First-principles data

wurtzite AlN with Hf on 8.33% of the cation sites and C on 8.33% of the anion sites, stress-free, single Al44Hf4C4N44 special quasirandom structure, collective polarization reversal through the hexagonal-BN-like intermediate / HSE06 on r2SCAN+rVV10 geometries (remark: not checked against measurements) / switching barrier E_b: 190.5 meV per formula unit
lutetium-doped wurtzite Ga0.75Sc0.25N (8.33% of cation sites), zero stress, single Ga32Sc12Lu4N48 SQS, lowest-energy unconstrained switching path found, 48 f.u. reversed / r2SCAN (remark: not checked against measurements) / switching barrier E_b: 78.0 meV per formula unit